DFT results

Calculations on orthorhombic barium lanthanum cobalt oxide (Ba2La2Co4O11) in No. 65 with r2SCAN+U yield an enthalpy of formation of -2.3 eV atom⁻¹.

Calculations on hexagonal vanadium iron germanide (VFe6Ge6) in No. 191 with PBE yield an enthalpy of formation of -0.1 eV atom⁻¹.

Calculations on monoclinic lithium strontium vanadium nitride (Li4Sr3V2N6) in No. 12 with r2SCAN+rVV10 yield an enthalpy of formation of -1.0 eV atom⁻¹.

Calculations on tetragonal Hf2Fe2SbTe in No. 115 with PBE yield an enthalpy of formation of -0.4 eV atom⁻¹.

With r2SCAN+rVV10, we obtain for orthorhombic Li3SbS4 in No. 50 an enthalpy of formation of -0.8 eV atom⁻¹.

Calculations on orthorhombic uranium beryllium nitride (U2BeN) in No. 63 with r2SCAN yield an enthalpy of formation of -0.5 eV atom⁻¹.

Calculations on rhombohedral magnesium nickel fluoride (Mg2Ni3F12) in No. 148 with r2SCAN+U yield an enthalpy of formation of -2.6 eV atom⁻¹.

Calculations on MnAs2 in P21/c with r2SCAN yield an enthalpy of formation of -0.3 eV atom⁻¹.

Calculations on ZrTiB2 in Pmn21 with r2SCAN yield an enthalpy of formation of -0.8 eV atom⁻¹.

With r2SCAN, we obtain for EuIr2Si2 in I4/mmm an enthalpy of formation of -1.1 eV atom⁻¹.

When Cu2OCl2 (Fddd) is measured, the formation enthalpy is -90 kcal/mol, or -0.781 eV/atom (single crystal, 298 K). Calculations on melanothallite (Cu2OCl2) with r2SCAN yield an enthalpy of formation of -0.8 eV atom⁻¹.

Calculations on orthorhombic TiGeSiO6 in No. 24 with HSE06 yield an enthalpy of formation of -2.5 eV atom⁻¹.